DFT results

We ran r²SCAN+U on magnesium zinc gallium oxide (MgZnGa2O5) [C2/m, No. 12] (non-spin-polarized) and found that its volumetric mass density is 5.55 g/cc. When Ca5CAs2 [P21/c, No. 14] is calculated with r2SCAN, the ΔEf is -0.9 eV/atom. We ran r2SCAN on the (310) face of Mn-Pd compound Mn4Pd [I4/m, No. 87] and found that its surface formation energy is 1.6 J/m2. When CaPd4Ga3 [P63/mmc] is calculated with r2SCAN, the ΔEf is -0.7 eV/atom.